Simulation summary

1. Cu(111) (clean surface), ordered monolayer of the carboxylic acid C9H18O2 (R-COOH → RCOO* + ½ H2, R = octyl), areal density 3.64 nm⁻², 1-molecule supercell: rev-vdW-DF2 (remark: this kind of calculation missed its lab check; such changes were mostly too negative) work-function modification Δϕ due to the coating -0.96 eV